With DFT (PBEsol), we obtain for the band of the twist of NH2 bonded to Hf and Si (mixed with the wag of NH2 bonded to Hf and Si; the lower in wavenumber of 2 such; one mode per cell) at the reacting site after the step N-H* + HfCl4 → N-HfCl3* + HCl on NH₂-functionalized (101) face of α-cristobalite SiO₂ (4.9 groups/nm²) (cell area 1.6 nm²) (remark: not checked against measurements; one of several forms of this termination; the product may have lower forms; rough, from few k-points) a sum of the two in-plane components of the infrared intensity per cell of 81 km/mol.